- HoPdBi (F-43m), Bi vacancy, in the growth that favours it most: r2SCAN with HSE06 band edges formation energy ΔEf with the Fermi level at the center of the bandgap 3.14 eV
- Sn₃O₄ (P2₁/c, no. 14), nitrogen atom occupying an oxygen lattice site (N_O), 4e (0.1, 0.2, 0.72): r2SCAN+rVV10 with HSE06 band edges (remark: further charges may be stable) emission FWHM at room temperature for electron capture in charge state 0 0.47 eV